Simulation summary

Formula; Space group; Case; Functional; Remark; ε(0)
rhombohedral BaAlGaB2O7; R3; +2.4% uniaxial strain along [11-20], other dimensions held; GGA-PBEsol; -; 6.7
trigonal NaGeO6I; P312; -; GGA-PBEsol; -; 8.0
Mg4ZnSe5; I-4m2; -; r2SCAN meta-GGA; -; 7.2
Ba2Ag5LaSe5S; Cm; -; r2SCAN meta-GGA; -; 14.5
monoclinic AuAlSe2; C2/m; -; GGA-PBEsol; -; 11.6
monoclinic RbCdSbBr2Cl4; C2; -; r2SCAN meta-GGA; -; 12.0
monoclinic SnSiGe3O9; C2; -; GGA-PBEsol; -; 19.4
monoclinic KLu2TaO6; C2/m; -; r2SCAN meta-GGA; -; 15.8
cubic RaSrMgMoO6; F-43m; -; r2SCAN+D3(BJ); -; 27.9
monoclinic ordered Cs0.5K1.5AuSb; Pm; -; r2SCAN+D4; doubtful; 11.9
orthorhombic RbNaAuBi; Ama2; -; r2SCAN+D4; doubtful; 16.6
In2GaAlP4; I-4; -; GGA-PBEsol; -; 12.8